Simulation summary

CsCl-type ErMg(110)/rhombohedral GeTe(11-20) | r2SCAN+rVV10 (remark: this method failed a lab check: work of separation) | work of interfacial separation 1.99 J/m2
Ia-3 Y2O3(110) on Fm-3m BaF2(110) | r2SCAN+rVV10 with HSE06 band edges | VBM of Y2O3 relative to BaF2 2.88 eV | CBM of Y2O3 relative to BaF2 -0.273 eV
cubic AgCl(100)/cubic K2Pt(111) | r2SCAN+rVV10 | work of interfacial separation 0.580 J/m2 | shortest film–substrate distance 2.51 angstrom | interfacial dipole energy 1.28 eV
3C-Ag(111)/tetragonal Zn3P2(101), lattice match 3 | r2SCAN+rVV10 | shortest film–substrate distance 2.58 angstrom | interfacial dipole energy 0.212 eV
1L-SnO/1L-MoSTe | r2SCAN+rVV10 | binding energy per unit area 13.1 meV Å⁻² | vdW gap width 4.07 angstrom | interface dipole potential step 0.0226 eV
WTi2Si6 [No. 21] | PBEsol | V/N 13.6 A^3/atom
Pmmn CuTe(001) on I41/amd NbBO4(100) | r2SCAN+rVV10 (remark: this method failed a lab check: work of separation) | work of interfacial separation 0.346 J/m2
cubic ZnS(110)/rhombohedral Ba3W2O9(11-23) interface | r2SCAN+rVV10 with HSE06 band edges | VBM of ZnS relative to Ba3W2O9 2.19 eV | CBM of ZnS relative to Ba3W2O9 0.670 eV
B2 LiTl(110)/body-centered cubic Na(110) | r2SCAN+rVV10 | work of interfacial separation 0.825 J/m2 | shortest film–substrate distance 2.87 angstrom | Φ(LiTl) − Φ(Na) 0.681 eV
cubic LaAlO3(110)/tetragonal CuGaS2(101), lattice match 2 | r2SCAN+rVV10 | work of interfacial separation 1.20 J/m2 | shortest film–substrate distance 1.88 angstrom | interfacial dipole energy -1.30 eV
Ni9Mg5P7 [No. 174] | r2SCAN | ΔE_f -0.64 eV/atom
orthorhombic SnS(100)/orthorhombic GeSe(100) interface | r2SCAN+rVV10 with HSE06 band edges | VBM of SnS relative to GeSe 0.176 eV | CBM of SnS relative to GeSe 0.0735 eV